{"formula": "reaction cyclo[CH(Si)CHCHCHCH]* → (Cp)* + Si* on Si-terminated PtSi(011) (axes b < a < c)", "xc": "harmonic transition-state theory on RPBE//rev-vdW-DF2", "base-10 logarithm of the forward reaction rate constant in s⁻¹ at 200 °C": 6.9, "base-10 logarithm of the forward reaction rate constant in s⁻¹ at 300 °C": 8.1, "base-10 logarithm of the forward reaction rate constant in s⁻¹ at 400 °C": 9.0, "log10 of the reverse reaction rate per site in s⁻¹ at unit coverages and 300 °C": 9.6}
{"formula": "the reaction Ir(CH2CHCHCH2)* → Ir(CH2CHCCH2)* + H* on Ir(111)", "xc": "harmonic transition-state theory on RPBE//rev-vdW-DF2", "base-10 logarithm of the forward reaction rate constant in s⁻¹ at 200 °C": -1.0, "base-10 logarithm of the forward reaction rate constant in s⁻¹ at 300 °C": 1.3, "base-10 logarithm of the forward reaction rate constant in s⁻¹ at 400 °C": 2.8, "log10 of the reverse reaction rate per site in s⁻¹ at unit coverages and 300 °C": 6.1}
{"formula": "Cl atom transfer from adsorbed Al(CH3)3Cl to the Al-terminated RuAl(100) surface, leaving Al(CH3)3*", "xc": "harmonic transition-state theory on optB88-vdW//rev-vdW-DF2", "remark": "the same calculation in rev-vdW-DF2 missed its lab check on barriers; an adsorbate has partly split", "base-10 logarithm of the forward reaction rate constant in s⁻¹ at 200 °C": 12.4, "base-10 logarithm of the forward reaction rate constant in s⁻¹ at 300 °C": 12.4, "base-10 logarithm of the forward reaction rate constant in s⁻¹ at 400 °C": 12.4}
{"formula": "Cl atom transfer from adsorbed Ta(CH3)2Cl2 to the Si-terminated TaSi2(10-12) surface, leaving Ta(CH3)2Cl*", "xc": "harmonic transition-state theory on r²SCAN+rVV10//rev-vdW-DF2", "remark": "the same calculation in rev-vdW-DF2 missed its lab check on barriers; the surface itself rearranges", "base-10 logarithm of the forward reaction rate constant in s⁻¹ at 200 °C": 6.6, "base-10 logarithm of the forward reaction rate constant in s⁻¹ at 300 °C": 7.6, "base-10 logarithm of the forward reaction rate constant in s⁻¹ at 400 °C": 8.3, "log10 of the reverse reaction rate per site in s⁻¹ at unit coverages and 300 °C": 0.4}
{"formula": "elementary step NH2NH* → NH2N* + H* at the N/Ti-terminated (100) surface of TiN", "xc": "harmonic transition-state theory on r²SCAN+rVV10//rev-vdW-DF2", "remark": "the same calculation in rev-vdW-DF2 missed its lab check on barriers", "base-10 logarithm of the forward reaction rate constant in s⁻¹ at 200 °C": -2.8, "base-10 logarithm of the forward reaction rate constant in s⁻¹ at 300 °C": -0.2, "base-10 logarithm of the forward reaction rate constant in s⁻¹ at 400 °C": 1.7, "log10 of the reverse reaction rate per site in s⁻¹ at unit coverages and 300 °C": 7.9}
{"formula": "F atom transfer from adsorbed PF2 to the Si-terminated CoSi2(111) surface, leaving PF*", "xc": "harmonic transition-state theory on RPBE//rev-vdW-DF2", "base-10 logarithm of the forward reaction rate constant in s⁻¹ at 200 °C": 6.9, "base-10 logarithm of the forward reaction rate constant in s⁻¹ at 300 °C": 8.0, "base-10 logarithm of the forward reaction rate constant in s⁻¹ at 400 °C": 8.8, "log10 of the reverse reaction rate per site in s⁻¹ at unit coverages and 300 °C": 1.3}
{"formula": "the reaction MoO2Cl2* → MoOCl2* + O* on Mo(110) precovered with 5.3 H per nm²", "case": "1.12 nm² cell", "xc": "harmonic transition-state theory on rev-vdW-DF2", "remark": "this method missed its lab check on clean surfaces' barriers; it may split as it lands; may be too fast, as any rise to the separated fragments isn't counted", "base-10 logarithm of the forward reaction rate constant in s⁻¹ at 200 °C": 10.1, "base-10 logarithm of the forward reaction rate constant in s⁻¹ at 300 °C": 10.6, "base-10 logarithm of the forward reaction rate constant in s⁻¹ at 400 °C": 11.0}
{"formula": "reaction Rh(CH2CHCHCH)(Cp)* → Rh(Cp)* + CH2CHCHCH* on Rh(111)", "xc": "harmonic transition-state theory on rev-vdW-DF2", "remark": "this method missed its lab check on barriers", "base-10 logarithm of the forward reaction rate constant in s⁻¹ at 200 °C": 11.4, "base-10 logarithm of the forward reaction rate constant in s⁻¹ at 300 °C": 11.6, "base-10 logarithm of the forward reaction rate constant in s⁻¹ at 400 °C": 11.8, "log10 of the reverse reaction rate per site in s⁻¹ at unit coverages and 300 °C": 11.2}
{"formula": "reaction Mo(C6H6)2* → Mo(cyclo[CCHCHCHCHCH])(C6H6)* + H* on Si-terminated tetragonal MoSi2(112) precovered with 15.7 Si per nm²", "case": "surface cell area 1.65 nm²", "xc": "harmonic transition-state theory on rev-vdW-DF2", "remark": "this method missed its lab check on clean surfaces' barriers; the surface itself rearranges; the layer rearranges into a lower form than its reference; the search may have missed a lower arrangement of the layer; the layer is metastable; the barrier may be too low, as DFT didn't follow the whole path; no saddle, as the path falls straight to the products; may be too fast, as any rise to the separated fragments isn't counted", "base-10 logarithm of the forward reaction rate constant in s⁻¹ at 200 °C": 13.0, "base-10 logarithm of the forward reaction rate constant in s⁻¹ at 300 °C": 13.1, "base-10 logarithm of the forward reaction rate constant in s⁻¹ at 400 °C": 13.1, "log10 of the probability of reaction per surface impingement from the gas at 300 °C": 0.0}
{"formula": "ZnCl* + * → Zn* + Cl* on W(110), with * a surface site", "xc": "harmonic transition-state theory on RPBE//rev-vdW-DF2", "remark": "the saddle is mainly another motion than the bond's breaking", "base-10 logarithm of the forward reaction rate constant in s⁻¹ at 200 °C": 11.8, "base-10 logarithm of the forward reaction rate constant in s⁻¹ at 300 °C": 11.8, "base-10 logarithm of the forward reaction rate constant in s⁻¹ at 400 °C": 11.9, "log10 of the reverse reaction rate per site in s⁻¹ at unit coverages and 300 °C": 8.6}
{"formula": "reaction Mo((CH3)3CN)2(N(CH3)2)2* → Mo((CH3)3CN)2(CH3NCH2)(N(CH3)2)* + H* on Si-terminated Mo3Si(110)", "xc": "harmonic transition-state theory on RPBE//rev-vdW-DF2", "remark": "the reactant is unbound in this method, so this means little", "base-10 logarithm of the forward reaction rate constant in s⁻¹ at 200 °C": 5.5, "base-10 logarithm of the forward reaction rate constant in s⁻¹ at 300 °C": 6.8, "base-10 logarithm of the forward reaction rate constant in s⁻¹ at 400 °C": 7.8}
{"formula": "Ti(C2H4)I3(ads) → TiI3(ads) + C2H4(ads) on Al3Ti(110) with Al termination", "xc": "harmonic transition-state theory on optB88-vdW//rev-vdW-DF2", "remark": "the same calculation in rev-vdW-DF2 missed its lab check on barriers; the program warned about an electronic state", "base-10 logarithm of the forward reaction rate constant in s⁻¹ at 200 °C": 9.3, "base-10 logarithm of the forward reaction rate constant in s⁻¹ at 300 °C": 10.0, "base-10 logarithm of the forward reaction rate constant in s⁻¹ at 400 °C": 10.5, "log10 of the reverse reaction rate per site in s⁻¹ at unit coverages and 300 °C": 11.4}
{"formula": "Ta(NH3)Br* → Ta(NH3)* + Br* on the N-terminated ε-TaN(10-11) surface", "xc": "harmonic transition-state theory on rev-vdW-DF2", "remark": "this method missed its lab check on barriers", "base-10 logarithm of the forward reaction rate constant in s⁻¹ at 200 °C": 10.1, "base-10 logarithm of the forward reaction rate constant in s⁻¹ at 300 °C": 10.7, "base-10 logarithm of the forward reaction rate constant in s⁻¹ at 400 °C": 11.0, "log10 of the reverse reaction rate per site in s⁻¹ at unit coverages and 300 °C": 10.5}
{"formula": "dissociation of Al(N(CH3)2)Cl2* into Al(N(CH3)2)Cl* and Cl* on Al-terminated γ-TiAl(110)", "xc": "harmonic transition-state theory on optB88-vdW//rev-vdW-DF2", "remark": "the same calculation in rev-vdW-DF2 missed its lab check on barriers", "base-10 logarithm of the forward reaction rate constant in s⁻¹ at 200 °C": 10.1, "base-10 logarithm of the forward reaction rate constant in s⁻¹ at 300 °C": 10.6, "base-10 logarithm of the forward reaction rate constant in s⁻¹ at 400 °C": 10.9, "log10 of the reverse reaction rate per site in s⁻¹ at unit coverages and 300 °C": 11.9, "log10 of the probability of reaction per surface impingement from the gas at 300 °C": 0.0}
{"formula": "elementary step *Al(N(CH3)2)2Cl → *Al(N(CH3)2)Cl + *N(CH3)2 over the Al–Ni-terminated NiAl (110) facet", "xc": "harmonic transition-state theory on RPBE//rev-vdW-DF2", "remark": "close to its periodic image, so may depend on the cell's size", "base-10 logarithm of the forward reaction rate constant in s⁻¹ at 200 °C": 5.9, "base-10 logarithm of the forward reaction rate constant in s⁻¹ at 300 °C": 7.3, "base-10 logarithm of the forward reaction rate constant in s⁻¹ at 400 °C": 8.3, "log10 of the reverse reaction rate per site in s⁻¹ at unit coverages and 300 °C": 10.5, "log10 of the probability of reaction per surface impingement from the gas at 300 °C": -4.0}
{"formula": "the reaction AlH(Cp)* → Al(Cp)* + H* on Al/Co-terminated CoAl(110)", "xc": "harmonic transition-state theory on optB88-vdW//rev-vdW-DF2", "remark": "the same calculation in rev-vdW-DF2 missed its lab check on barriers", "base-10 logarithm of the forward reaction rate constant in s⁻¹ at 200 °C": 12.8, "base-10 logarithm of the forward reaction rate constant in s⁻¹ at 300 °C": 12.8, "base-10 logarithm of the forward reaction rate constant in s⁻¹ at 400 °C": 12.9, "log10 of the reverse reaction rate per site in s⁻¹ at unit coverages and 300 °C": 6.5}
{"formula": "surface step Nb(CH3)3Cl2* + SiCl3* → Nb(CH3)3Cl* + SiCl4* on the silicon-terminated (10-12) face of NbSi2", "xc": "harmonic transition-state theory on optB88-vdW//rev-vdW-DF2", "remark": "the same calculation in rev-vdW-DF2 missed its lab check on barriers; the surface itself rearranges; only an estimate, as no saddle converged", "200 °C forward rate constant per site at unit coverages, log10(k/s⁻¹)": -1.4, "300 °C forward rate constant per site at unit coverages, log10(k/s⁻¹)": 1.2, "400 °C forward rate constant per site at unit coverages, log10(k/s⁻¹)": 3.1, "log10 of the reverse reaction rate per site in s⁻¹ at unit coverages and 300 °C": 4.9}
{"formula": "elementary step *IrCl3 + *SiCl3 → *IrCl2 + *SiCl4 on the Si-terminated (011) surface of IrSi (b < a < c setting)", "xc": "harmonic transition-state theory on r²SCAN+rVV10//rev-vdW-DF2", "remark": "the same calculation in rev-vdW-DF2 missed its lab check on barriers; a bond is so stretched that an adsorbate may be little more than its pieces; the barrier may be far too high, as the path may not begin at the reactant's lowest pose; the path may not begin at the reactant's pose; further bonds break past the saddle", "200 °C forward rate constant per site at unit coverages, log10(k/s⁻¹)": -6.3, "300 °C forward rate constant per site at unit coverages, log10(k/s⁻¹)": -3.1, "400 °C forward rate constant per site at unit coverages, log10(k/s⁻¹)": -0.8}
{"formula": "Al(C2H5)2Cl(ads) → Al(C2H5)Cl(ads) + C2H5(ads) on mixed-terminated (Al/Rh) RhAl(110)", "xc": "harmonic transition-state theory on r²SCAN+rVV10//rev-vdW-DF2", "remark": "the same calculation in rev-vdW-DF2 missed its lab check on barriers", "base-10 logarithm of the forward reaction rate constant in s⁻¹ at 200 °C": 10.5, "base-10 logarithm of the forward reaction rate constant in s⁻¹ at 300 °C": 10.9, "base-10 logarithm of the forward reaction rate constant in s⁻¹ at 400 °C": 11.3, "log10 of the reverse reaction rate per site in s⁻¹ at unit coverages and 300 °C": 9.1, "log10 of the probability of reaction per surface impingement from the gas at 300 °C": 0.0}
{"formula": "CCHCHCCHC* fragmentation step giving CCHCHC* + CHC* on an Ru(0001) slab", "xc": "harmonic transition-state theory on RPBE//rev-vdW-DF2", "base-10 logarithm of the forward reaction rate constant in s⁻¹ at 200 °C": 2.1, "base-10 logarithm of the forward reaction rate constant in s⁻¹ at 300 °C": 4.1, "base-10 logarithm of the forward reaction rate constant in s⁻¹ at 400 °C": 5.6, "log10 of the reverse reaction rate per site in s⁻¹ at unit coverages and 300 °C": 2.6}
{"formula": "elementary step SiH2Cl2* → SiH2Cl* + Cl* at the Ni/Si-terminated (111) surface of NiSi", "xc": "harmonic transition-state theory on optB88-vdW//rev-vdW-DF2", "remark": "the same calculation in rev-vdW-DF2 missed its lab check on barriers; the saddle is mainly another motion than the bond's breaking; further bonds break past the saddle", "base-10 logarithm of the forward reaction rate constant in s⁻¹ at 200 °C": 7.9, "base-10 logarithm of the forward reaction rate constant in s⁻¹ at 300 °C": 8.6, "base-10 logarithm of the forward reaction rate constant in s⁻¹ at 400 °C": 9.1, "log10 of the reverse reaction rate per site in s⁻¹ at unit coverages and 300 °C": -2.5, "log10 of the probability of reaction per surface impingement from the gas at 300 °C": -3.1}
{"formula": "decomposition of surface-bound CH2C(C)NCHC to surface-bound CHC(C)NCHC and hydrogen adatom on Ni(111)", "xc": "harmonic transition-state theory on rev-vdW-DF2", "remark": "this method missed its lab check on barriers", "base-10 logarithm of the forward reaction rate constant in s⁻¹ at 200 °C": 7.5, "base-10 logarithm of the forward reaction rate constant in s⁻¹ at 300 °C": 8.6, "base-10 logarithm of the forward reaction rate constant in s⁻¹ at 400 °C": 9.3, "log10 of the reverse reaction rate per site in s⁻¹ at unit coverages and 300 °C": 8.4}
{"formula": "SiHOH(ads) → OH(ads) + SiH(ads) on Mo5Si3(110) with Si termination", "xc": "harmonic transition-state theory on r²SCAN+rVV10//rev-vdW-DF2", "remark": "the same calculation in rev-vdW-DF2 missed its lab check on barriers", "base-10 logarithm of the forward reaction rate constant in s⁻¹ at 200 °C": 2.7, "base-10 logarithm of the forward reaction rate constant in s⁻¹ at 300 °C": 4.3, "base-10 logarithm of the forward reaction rate constant in s⁻¹ at 400 °C": 5.4, "log10 of the reverse reaction rate per site in s⁻¹ at unit coverages and 300 °C": 5.3}
{"formula": "CH2C(O)CHC(C)O* fragmentation step giving CC(O)CHCO* + CH2* on an Co(0001) slab", "xc": "harmonic transition-state theory on r²SCAN+rVV10//rev-vdW-DF2", "remark": "the same calculation in rev-vdW-DF2 missed its lab check on barriers; its magnetic state may differ from rev-vdW-DF2's", "base-10 logarithm of the forward reaction rate constant in s⁻¹ at 200 °C": -0.2, "base-10 logarithm of the forward reaction rate constant in s⁻¹ at 300 °C": 2.2, "base-10 logarithm of the forward reaction rate constant in s⁻¹ at 400 °C": 3.9, "log10 of the reverse reaction rate per site in s⁻¹ at unit coverages and 300 °C": 11.9}
{"formula": "reaction Ti(N(CH3)2)(Cp)* → Ti(N(CH3)2)* + (Cp)* on Si/Ti-terminated C54-TiSi2(131) (axes a < b < c)", "xc": "harmonic transition-state theory on RPBE//rev-vdW-DF2", "remark": "a much lower path may exist; the saddle is mainly another motion than the bond's breaking", "base-10 logarithm of the forward reaction rate constant in s⁻¹ at 200 °C": -6.7, "base-10 logarithm of the forward reaction rate constant in s⁻¹ at 300 °C": -3.0, "base-10 logarithm of the forward reaction rate constant in s⁻¹ at 400 °C": -0.5, "log10 of the reverse reaction rate per site in s⁻¹ at unit coverages and 300 °C": 4.6}
{"formula": "decomposition of surface-bound SiH3CH3 to surface-bound CH3 and SiH3 on silicon-terminated tetragonal WSi2(112)", "xc": "harmonic transition-state theory on r²SCAN+rVV10//rev-vdW-DF2", "remark": "the same calculation in rev-vdW-DF2 missed its lab check on barriers", "base-10 logarithm of the forward reaction rate constant in s⁻¹ at 200 °C": -1.3, "base-10 logarithm of the forward reaction rate constant in s⁻¹ at 300 °C": 0.9, "base-10 logarithm of the forward reaction rate constant in s⁻¹ at 400 °C": 2.4, "log10 of the reverse reaction rate per site in s⁻¹ at unit coverages and 300 °C": -10.4, "log10 of the probability of reaction per surface impingement from the gas at 300 °C": -11.2}
{"formula": "the reaction MoH(NH3)Cp2* → MoH(NH2)Cp2* + H* on Mo/N-terminated β-Mo2N(001)", "xc": "harmonic transition-state theory on r²SCAN+rVV10//rev-vdW-DF2", "remark": "the same calculation in rev-vdW-DF2 missed its lab check on barriers", "base-10 logarithm of the forward reaction rate constant in s⁻¹ at 200 °C": -1.5, "base-10 logarithm of the forward reaction rate constant in s⁻¹ at 300 °C": 0.8, "base-10 logarithm of the forward reaction rate constant in s⁻¹ at 400 °C": 2.5, "log10 of the reverse reaction rate per site in s⁻¹ at unit coverages and 300 °C": -5.7}
{"formula": "the reaction AlH(CH3)2* + IrCl(CO)3* → AlH(CH3)2Cl* + Ir(CO)3* on Al/Ir-terminated IrAl(110)", "xc": "harmonic transition-state theory on RPBE//rev-vdW-DF2", "remark": "a bond is so stretched that an adsorbate may be little more than its pieces; the barrier may be far too high, as the path may not begin at the reactant's lowest pose; only an estimate, as no saddle converged", "200 °C forward rate constant per site at unit coverages, log10(k/s⁻¹)": 4.2, "300 °C forward rate constant per site at unit coverages, log10(k/s⁻¹)": 5.6, "400 °C forward rate constant per site at unit coverages, log10(k/s⁻¹)": 6.6, "log10 of the reverse reaction rate per site in s⁻¹ at unit coverages and 300 °C": -1.3}
{"formula": "reaction iPr-amd* + HI* → HiPr-amd* + I* on Cu(111)", "case": "HiPr-amd: N,N'-diisopropylacetamidine, iPr-amd: N,N'-diisopropylacetamidinate", "xc": "harmonic transition-state theory on r²SCAN+rVV10//rev-vdW-DF2", "remark": "the same calculation in rev-vdW-DF2 missed its lab check on barriers; probably too high; no saddle, as the path falls straight to the products", "200 °C forward rate constant per site at unit coverages, log10(k/s⁻¹)": 12.7, "300 °C forward rate constant per site at unit coverages, log10(k/s⁻¹)": 12.7, "400 °C forward rate constant per site at unit coverages, log10(k/s⁻¹)": 12.7, "log10 of the reverse reaction rate per site in s⁻¹ at unit coverages and 300 °C": -1.8}
{"formula": "the reaction H2O* + Cl* → HCl* + OH* on Al-terminated θ-CuAl2(001)", "xc": "harmonic transition-state theory on optB88-vdW//rev-vdW-DF2", "remark": "the same calculation in rev-vdW-DF2 missed its lab check on barriers; a lower minimum lies just before the saddle", "200 °C forward rate constant per site at unit coverages, log10(k/s⁻¹)": 6.7, "300 °C forward rate constant per site at unit coverages, log10(k/s⁻¹)": 7.5, "400 °C forward rate constant per site at unit coverages, log10(k/s⁻¹)": 8.1}
{"formula": "reaction H2* → 2 H* on Si-terminated TiSi(210) (axes b < c < a)", "xc": "harmonic transition-state theory on rev-vdW-DF2", "remark": "this method missed its lab check on barriers", "base-10 logarithm of the forward reaction rate constant in s⁻¹ at 200 °C": 7.4, "base-10 logarithm of the forward reaction rate constant in s⁻¹ at 300 °C": 8.4, "base-10 logarithm of the forward reaction rate constant in s⁻¹ at 400 °C": 9.1, "log10 of the reverse reaction rate per site in s⁻¹ at unit coverages and 300 °C": 7.6, "log10 of the probability of reaction per surface impingement from the gas at 300 °C": -3.5}
{"formula": "reaction CH3CH2CH2CH* → CH3CH2CH2C* + H* on Si-terminated ZrSi2(021) (axes c < a < b)", "xc": "harmonic transition-state theory on RPBE//rev-vdW-DF2", "base-10 logarithm of the forward reaction rate constant in s⁻¹ at 200 °C": 5.3, "base-10 logarithm of the forward reaction rate constant in s⁻¹ at 300 °C": 6.7, "base-10 logarithm of the forward reaction rate constant in s⁻¹ at 400 °C": 7.6, "log10 of the reverse reaction rate per site in s⁻¹ at unit coverages and 300 °C": 3.4}